Q: What does HSE06 give for C on O's site with added H near the interface of amorphous HfO2 on amorphous InGa3Zn2O8 (0.1 Å into the amorphous HfO2 from interface 1) (remark: one site in one model; its depth differs with its charge)?
A: The net spin moment (charge state +2) is 1 μB and the largest Hirshfeld spin of one atom, on C (charge state +2) is 0.39 μB.

Task: estimate the rev-vdW-DF2 result for a 5-atom manganese cluster supported on β-Si3N4(10-10) bearing 4.5 NH2 and 4.5 NH per square nanometre (without surface reaction) (remark: the same calculation in r2SCAN+rVV10 missed its lab check; the flat form isn't level).
Answer: energy of the heaped or upright form less the flat-lying form -0.96 eV

Task: estimate the HISS result for S on C's site next to a vacancy of Si in 4H-SiC in P63mc (on the hexagonal site of Si and the quasi-cubic site of C, net spin 1 μB at charge +1 and 2 μB at charge 0) (remark: the spin is unsure; may be a broken-symmetry spin state; this method missed its lab check).
Answer: transition level above valence band (+1/0) 1.77 eV and transition level below conduction band (+1/0) 1.91 eV

Q: What does BEEF-vdW on rev-vdW-DF2 geometries give for an ordered monolayer of the carboxylic acid C7H6O2 (R-COOH → RCOO* + H*, R = phenyl, H* on a surface anion) on bare tetragonal SrTiO3(001), TiO2-ended (3.3 × 10¹⁴ molecules/cm², 1 per cell) (remark: this kind of calculation missed its lab check; such changes were mostly too negative)?
A: The change in work function on coating (the step in the vacuum level, with no band bending) is -1.09 eV.

Task: estimate the PBEsol ΔSCF on r2SCAN+rVV10 geometries result for an N atom (in C2H6N; bonded to 2 C, and to 2 Ti of the surface) of reacted SiMe2(NMe2)2 (split into C4H10NSi (on Ti), 2 × H (on Ti) and C2H6N (on Ti)) on Ti(0001) (clean surface) (areal coverage of 0.84 per square nanometer) (remark: its lab check passed, but had no case like this; other products may be lower).
Answer: core-level N 1s binding energy (from the Fermi level, calibrated to one measured line) 398.73 eV

Task: estimate the CCSD(T)//ωB97X-D3(BJ) result for the gas-phase dissociative electron attachment e⁻ + VH(vinyl)3 → VH(vinyl)2 + C2H3⁻ (remark: not checked against measurements; some of this molecule's thresholds have a large triples correction).
Answer: thermochemical threshold energy at 0 K 1.72 eV

Q: What does r2SCAN on r2SCAN+rVV10 geometries give for a C atom (bonded to 3 H and C; 2.7 Å above the adsorbate-free surface's top heavy atom) of intact adsorbed AlEt3 on Co(0001) (clean surface) (areal coverage of 1.19 per square nanometer) (remark: partly dissociated, with a bond stretched by over 18%; at best metastable, as a reacted form is lower)?
A: The Bader charge of C (ground state) is -0.06 e, the Bader charge of C (with the core hole, counting its charge) is -1.12 e and the adsorbate's gain of Bader electrons with the core hole (which overstates the charge transfer) is 0.55.

Task: estimate the HSE06 result for a C vacancy near the interface of Al2O3 on 4H-SiC(0001) (4.0 Å into the 4H-SiC from interface 1, the Si face, (0001), of 4H-SiC against Al2O3, at a site bonded to 4 Si) (remark: one site in one model; this method missed its lab check).
Answer: transition level above valence band of amorphous Al2O3 (+1/0) 3.11 eV, transition level below conduction band of amorphous Al2O3 (+1/0) 2.33 eV, transition level above valence band of 4H-SiC (0/-1) 2.79 eV, transition level below conduction band of 4H-SiC (0/-1) 0.35 eV, transition level above valence band of amorphous Al2O3 (0/-1) 4.32 eV and transition level below conduction band of amorphous Al2O3 (0/-1) 1.12 eV